First-principles data

An iron-on-cobalt substitution ($\mathrm{Fe_{Co}}$) in tetragonal Co$_{2}$NiGa$_{3}$ (P4/mmm, tetragonal) (1 in every 8 substituted) was studied in GGA-PBEsol, where its energy of substitution equals 0.28 eV.
hexagonal CeCuAl (P$\bar{6}$2m, hexagonal) was studied in GGA-PBEsol, where its net magnetization equals 0.17 Bohr magnetons per atom.
A phosphorus-on-oxygen substitution ($\mathrm{P_{O}}$) (site 1 of 3) in orthorhombic SnGe$_{3}$O$_{8}$ (Cmmm, orthorhombic) (1 in every 16 substituted) was studied in GGA-PBEsol (remark: doubtful: the cell isn't fully relaxed), where its net μ$_{spin}$ per cell equals 0.490 μB and its largest local spin magnetic moment μ$_{spin}$ equals 0.074 μB.
monoclinic MnPdPt$_{4}$ (C2/m, monoclinic) was studied in GGA-PBEsol (remark: not the ground state), where its bulk elastic modulus equals 239 GPa.
A neutral calcium vacancy ($\mathrm{V_{Ca}}$) in tetragonal Ca$_{2}$LaAgF$_{8}$ (I4/mmm, tetragonal) (24-site supercell) was studied in r²SCAN, where its mean outward NN displacement Δr around the defect equals 0.288 Å and its largest atomic shift in the host crystal equals 0.458 Å.
Within rev-vdW-DF2, tetragonal Mg$_{3}$AgCu$_{2}$ (1 1 0) (P4/mmm, tetragonal) (slab thickness = 8.8 Å) is found to have a vacuum work function of 3.97 eV.
trigonal HfNb$_{2}$VN$_{4}$ (11$\bar{2}$0) (P3m1, trigonal) (slab thickness = 5.9 Å) was studied in r²SCAN, where its electronic DOS in a window of about ±0.2 eV centered on the Fermi energy equals 0.389 states/eV per atom and its spin polarization near E$_{F}$ equals 6.72 %.
tetragonal CsK$_{2}$InBr$_{4}$ (I4/mmm, tetragonal) was studied in DFT-LDA, where its mean atomic volume equals 35.0 Å³/atom.
monoclinic CuCdGaS$_{3}$ (Cm, monoclinic) was studied in GGA-PBEsol, where its formation energy from the elements equals -0.59 eV/atom.
Within HSE, trigonal Cs$_{3}$Rb$_{3}$Bi$_{2}$ (11$\bar{2}$0) (P3m1, trigonal) (slab thickness = 12.9 Å) is found to have a computed min. direct gap of 0.363 eV.
Within GGA-PBEsol, rhombohedral ScInO$_{3}$ (R$\bar{3}$, rhombohedral) is found to have a unit cell dimension a of 5.457 Å, a cell parameter along the c axis of 15.20 Å, a crystallographic density D$_{x}$ of 5.282 g/cm³, an average nearest-neighbor distance of 2.069 Å and an average distance d$_{avg}$ from In to the 6 nearest atoms of 2.184 Å.
The (100) surface of LaAu2Ag2 (I4/mmm) (10.0 Å film) was studied in HSE, where its computed energy band gap equals 0.00 eV.
Within r²SCAN, a germanium-on-silicon substitution ($\mathrm{Ge_{Si}}$) in orthorhombic TaCoSi (Pnma, orthorhombic) (1 in every 8 substituted) is found to have a unit cell dimension a of 6.192 Å, a b-axis length of 3.642 Å, a cell parameter along the c axis of 6.987 Å, an average distance from the dopant site to its 9 nearest neighbors of 2.515 Å and a change in cell volume per atom of 0.717 %.
The (100) surface of HfCoSi2 (Cmcm) (9.3 Å film) was studied in GGA-PBEsol, where its E$_{surf}$ equals 2.11 J m-2.
LaAuN (P4/nmm) was studied in GGA-PBEsol, where its electronic DOS in a window of about ±0.2 eV centered on the Fermi energy equals 0.326 states/eV per atom.
A thin (100)-oriented layer of CaZnGa$_{3}$ (thickness ≈ 8 Å, Sr substituted for the outermost Ca) was studied in r²SCAN (remark: doubtful), where its electronic DOS in a window of about ±0.2 eV centered on the Fermi energy equals 0.428 states/eV per atom.
A neutral antimony-on-nitrogen antisite ($\mathrm{Sb_{N}}$) in trigonal Ga$_{4}$NP$_{2}$Sb (P3m1, trigonal) (32-site supercell) was studied in r²SCAN, where its largest atomic shift in the host crystal equals 0.483 Å.
Within HSE, a 2D form of monoclinic HfMoSn$_{2}$Se$_{8}$ (C2/m, monoclinic) (2L) (remark: not the ground state) is found to have a computed energy band gap of 0.00 eV.
orthorhombic Zr$_{4}$Rh$_{4}$InGa$_{3}$ (Imm2, orthorhombic) was studied in r²SCAN, where its average distance d$_{avg}$ from In to the 3 nearest atoms equals 2.635 Å.
Within r2SCAN+SOC, a neutral gallium-on-yttrium antisite ($\mathrm{Ga_{Y}}$) in trigonal SrYZn$_{2}$Ga$_{2}$ (P$\bar{3}$m1, trigonal) (24-atom simulation cell, with respect to the elemental phases) is found to have an E$_{f}$ of 2.81 eV.
Within r2SCAN+SOC, monoclinic Na$_{2}$Tl$_{3}$Br$_{5}$ (1 1 0) (C2/m, monoclinic) (slab thickness = 8.4 Å) (remark: doubtful: it includes the strain energy of another functional's geometry) is found to have an E$_{surf}$ of 0.23 J m-2.
tetragonal CaRh$_{2}$GeP (I4mm, tetragonal) was studied in LAK, where its electronic DOS in a window of about ±0.4 eV centered on the Fermi energy equals 0.459 states/eV per atom.
A titanium-on-copper substitution ($\mathrm{Ti_{Cu}}$) in chalcostibite CuSbS$_{2}$ (with 25% titanium) was studied in MS1 (remark: doubtful), where its net μ$_{spin}$ per cell equals 0.425 μB and its largest local spin magnetic moment μ$_{spin}$ equals 0.333 μB.
Within HSE, rhombohedral Ba$_{4}$Au$_{3}$ (0001) (R$\bar{3}$m, rhombohedral) (slab thickness = 9.1 Å) is found to have a computed energy band gap of 0.00 eV.